Crystal, Space group, Functional, Volume per atom [Å³/atom]
Sr2SnI6, R-3m, DFT (LDA), 41
UKCsBr6, "F-43m, #216", LDA+U, 33
AuSi4As2, "C2/m, #12", DFT (r2SCAN), 19
Hf4S, "Pm-3m, #221", DFT (PBEsol), 21